Computed values

Task: estimate the r²SCAN result for Zr at the Σ9 (111)/(-1-15)[1-10] ATGB of fcc Cu (1 solute atom per 1.00 nm²) (remark: not checked against measurements).
Answer: E_seg^FS (substitutional site in bulk Cu → as-cleaved surface site, negative = bound) -0.33 eV

Task: estimate the r²SCAN result for La solute at the Cu(111)∥bcc-Ta(110) CSL interface (0.78 nm² of interface per solute atom, supercell with 14:10 surface cells, rotation angle 10.2°, in-plane strains in Ta of 3.1% and -2.7%) (remark: not checked against measurements; an idealized interface, with no sites tried inside the Ta; the conductor would break within itself first).
Answer: free-surface segregation energy of a solute from a substitutional site in bulk Cu to the Cu fracture surface (negative if bound) -3.28 eV

Q: What does r²SCAN give for interfacial Zn at coincident Cu(111)/w-AlN(000-1) (N-terminated) (interfacial solute density of one atom per 0.72 nm², 13:9 surface cells in coincidence at 13.9°, AlN side strained by -2.2% and -2.2%) (remark: not checked against measurements; an idealized interface, with no sites tried inside the AlN; the cell's two interfaces act on each other across the thin layer; the conductor would break within itself first; the fracture surfaces are metastable)?
A: The free-surface segregation energy of a solute from a substitutional site in bulk Cu to the Cu fracture surface (negative if bound) is -0.35 eV.